First-principles data

## 2H-molybdenum ditelluride (P6₃/mmc), 2D form, 1 ML
DFT (PBEsol) results
valence band maximum below the vacuum level: 4.9 eV
lab value: MoTe2 (P63/mmc): ionisation energy = 4.9 eV ((0001) face, photoemission)

## MgH₄ZnO₄, V_O⁰ (3-fold site) in a sheet, 20 atoms per supercell
HSE06@PBE results
remark: doubtful
valence band maximum below the vacuum level: 4.9 eV